Simulation summary

Sb3Te2Se2 (space group C2/m), (110) face, 12.2 Å film
functional: r2SCAN+D3(BJ)-ATM
WF: 4.23 eV

Mn4GaAl5 (space group C2/m), (100) face, 11.8 Å film
functional: DFT (PBEsol)
WF: 4.56 eV

SrCaAg (space group C2/m), (110) face, 8.1 Å film
functional: DFT-LDA
WF: 1.65 eV

gersdorffite-Pca21 (nickel arsenide sulfide), (010) face, 16.8 Å film
functional: DFT (PBEsol)
WF: 4.90 eV

Ta3NbP4 (space group Imm2), (100) face, 6.6 Å film
functional: DFT (PBEsol)
WF: 4.22 eV

La2AlSi (space group Pmc21), (010) face, 18.2 Å film
functional: HSE06 hybrid DFT
WF: 3.37 eV

Sr2P (space group R-3m), (11-20) face, 4.5 Å film
functional: r2SCAN meta-GGA
WF: 2.60 eV

Pt2Ni8Ga (space group C2/m), (100) face, 12.3 Å film
functional: mTASK
WF: 4.36 eV

La3Pt2CuIn3 (space group P-62m), (10-10) face, 6.7 Å film
functional: r2SCAN meta-GGA
WF: 2.60 eV

Nb4VGa3 (space group I4/mcm), (101) surface, 6.7 Å film
functional: r2SCAN+SOC
WF: 3.85 eV

SrZn2GeSi (space group I4mm), (100) surface, 8.7 Å film
functional: r2SCAN meta-GGA
remark: doubtful
WF: 3.36 eV

NiCu3 (space group R-3m), (11-20) surface, 6.2 Å film
functional: SOGGA
WF: 4.47 eV

Pt4Sn (space group I4/m), (110) face, 8.9 Å film
functional: DFT (PBEsol)
WF: 4.95 eV

HfPtNiIn, (110)-oriented film, about 9 Å thick, with Cd for the outermost In
functional: optB88-vdW
WF: 4.40 eV

HfNb2Se6 (space group C2/m), atomically thin sheet, 2 layers
functional: SG4
WF: 5.06 eV

MoCo3Al2 (space group P4/mmm), (101) face, 13.1 Å film
functional: v2-sregTM
WF: 4.19 eV

WReS3Se (space group Cm), atomically thin sheet, 3 layers
functional: rVV10
remark: doubtful
WF: 4.24 eV

MgPd6Ga8 (space group R-3), (10-11) face, 11.8 Å film
functional: r2SCAN+SOC
WF: 4.53 eV

LaYIrGa, (010)-oriented film, about 10 Å thick (on the ordered crystal's own axes)
functional: HISS+SOC
WF: 2.90 eV

NbPd (space group P4/mmm), (110) surface, 7.9 Å film
functional: DFT (PBEsol)
WF: 4.34 eV

Hf2ZrTiN4 (space group R-3m), (11-20) face, 7.9 Å film
functional: DFT (PBEsol)
WF: 3.24 eV

CaRhPtGa2 (space group P4/nmm), (100) face, 8.5 Å film
functional: vdW-DF-cx
WF: 4.16 eV

Pd2Al, (001)-oriented film, about 15 Å thick, with Au for the outermost Pd
functional: DFT-LDA
WF: 5.24 eV

Pd5Cu4 (space group I4/mmm), (110) face, 11.4 Å film
functional: r2SCAN meta-GGA
WF: 4.94 eV